Computed values

hexagonal GaInSeTe in P6_3mc, 2D form, 1 layer by rVV10 (remark: doubtful) → E_vac − E_VBM 5.96 eV
triclinic Mn2MgP2O8F2 in P1 by DFT (r2SCAN) → largest on-site spin moment 3.455 μB
(11-20)-oriented rhombohedral ordered Cs0.8K0.2H surface in R-3m, 8.6 Å film by DFT (LDA) → γ_surf 0.32 J/m²
ScPt2Sn in P63/mmc, neutral Sc interstitial, 32-atom cell, from the pure elements by DFT-PBEsol (remark: doubtful) → defect formation enthalpy ΔHf -0.35 eV
Chevrel phase Mo6PuSe8 by hybrid DFT (HSE06) → largest on-site spin moment 4.920 μB
LaYFe2CGe2 in Cm, (010) surface, 6.0 Å film by hybrid DFT (HSE06) (remark: doubtful) → electron work function 3.68 eV
AsO2, 2D form by DFT (r2SCAN) → E_vac − E_CBM 4.78 eV
hexagonal Ga5Sr in P6/mmm by PET-OMAD-S (machine-learned potential) → mean atomic volume 20.4 Å³ per atom
(110)-oriented orthorhombic Ti3GeC surface in Cmcm, 9.1 Å film by vdW-DF2 → electron work function 3.91 eV
(100)-oriented tetragonal AlCd2AgSe4 surface in I-42m, 15.0 Å film by hybrid DFT (HSE06) → E_vac − E_CBM 4.83 eV
CrCo5, (100) film, about 7 Å thick ({110} on the underlying cubic axes), with Rh for the outermost Co by BEEF-vdW (remark: doubtful) → electron work function 4.83 eV
(100)-oriented tetragonal Rb4OBr2 surface in I4/mmm, 5.4 Å film by DFT-PBEsol → E_vac − E_CBM 1.40 eV